Calculated properties

We ran DFT (PBEsol) on Ti migration by the interstitial mechanism in zinc-blende GaAs (F-43m) (path: the lowest for long-range travel, charge +1) (remark: the same calculation in r2SCAN missed its lab check) and found that its isotropic principal value of the saddle's elastic dipole less the ground state's orientation average (positive if it expands the crystal) is 6.1 eV.